Formula  Space group  Method  Hyperbolic bandwidth [eV]  Chroma C*  Lightness L*  a* (redness/greenness)  Colour coordinate b*  Minimum plasma energy over polarizations [eV]
TaNiP  Pnma  r2SCAN  0.00  3  75  0.00  3  2.30
Sc₃HgC  Pm3̄m, No. 221  r2SCAN  0.00  9  74  -3  -8  2.51
NiAs-type ScTe  P63/mmc  r2SCAN+rVV10  0.00  7  55  7  -3  2.76
NaPdSn  Pnma  r2SCAN  0.00  5  82  2  4  3.48